HfSe in P63/mmc, hexagonal, cell parameters taken from TiSe by hybrid DFT (HSE06) -> DOS within ~0.2 eV of EF 0.251 states/eV per atom, average Fermi velocity 5.709 10⁵ m/s
Ni3Pt4Pd in I4/mmm, tetragonal, under biaxial strain of +1.5% in the (110) plane by hybrid DFT (HSE06) -> magnetization M 0.6 Bohr magnetons per atom
In3Cd2ZnTa in C2/m, monoclinic by hybrid DFT (HSE06) -> average volume per atom 22 A^3/atom
In4PdPt in P4/mmm, tetragonal by PET-OMat-S (machine-learned potential) -> wavenumber of the lowest-lying optical phonon at the Brillouin zone centre (negative if imaginary) 75.58 1/cm
ZrHf3O8 in Amm2, orthorhombic, under biaxial strain of +1% in the (001) plane by PET-MAD-S 1.6 (machine-learned potential) -> average volume per atom 11 A^3/atom
Al2Mn3PdZr2 in P3m1, trigonal, without spin polarization by hybrid DFT (HSE06) -> average volume per atom 16 A^3/atom
Al4CdAs2P2S in Pm, monoclinic, under biaxial strain of +0.75% in the (001) plane by MACE-MPA-0 (machine-learned potential) -> average volume per atom 23 A^3/atom
Pb7Gd3 in Cmmm, orthorhombic by DFT (r2SCAN) -> bulk modulus K 54 GPa